compound  case  method  remark  activation energy barrier (Ea) [eV]  reverse reaction barrier relative to the adsorbed product state [eV]  maximum uphill energy along the full pathway through desorption, from any state to any later one [eV]
H-covered Si(001)-2×1, calculated in a cell of four dimers  reaction H* + H* → H2(g) (recombinative desorption) at neighbouring atoms of two dimers in one row (Si-H and Si-H), 1.18 nm² cell  RPBE//r2SCAN+rVV10  r2SCAN+rVV10 missed its lab check on barriers  2.13  0.02  2.13